Calculated properties

DFT-r2SCAN gives a single H atom trapped in an O vacancy in low-density amorphous InGaZnO4 (5.53 g cm⁻³) (charge +1, with H bonded to Ga at 1.60 Å, In at 2.15 Å, and 2.61 Å from the nearest O) (remark: a learned potential made the glass; this method's wavenumbers just missed their lab check) a maximum harmonic vibrational wavenumber of H of 1781 1/cm and a Bader atomic charge of H of -0.45 e.